DFT results

We ran PET-MAD-S 1.6 (machine-learned potential) on HfZrN2 (C2/m) (-3% uniaxial strain along [001]) and found that its cell volume per atom is 11.5 Å³ per atom.
We ran r2SCAN meta-GGA on Ga2BP3 (Imm2) (at 20 GPa) and found that its cell parameter a is 3.419 angstrom, its b lattice parameter is 10.41 angstrom, its c lattice constant is 4.993 angstrom, its calculated density is 4.545 g cm⁻³, its average nearest-neighbor distance is 2.022 angstrom and its shortest B–neighbor distance in the first coordination shell is 1.899 angstrom.